DFT results

crystal, case, functional, remark, result
Al/Ir-terminated IrAl(110) with one Ir atom 0.3 Å below the surface replaced by P, P relaxes off the site, RPBE on rescaled rev-vdW-DF2 geometries, the same calculation in rev-vdW-DF2 missed its lab check on pure metals, "substitution energy of P for Ir (P referenced to gas-phase PH3 minus 3/2 H2, Ir to solid Ir) 1.12 eV; segregation energy E_seg with respect to the same type of site at a depth of 4.4 Å (negative if this site is favoured) -2.20 eV"
Ir on Ti's site in amorphous TiB2, mean over sites, r²SCAN, not checked against measurements; a learned potential made the glass, substitutional energy with respect to bulk iridium and bulk titanium 1.39 eV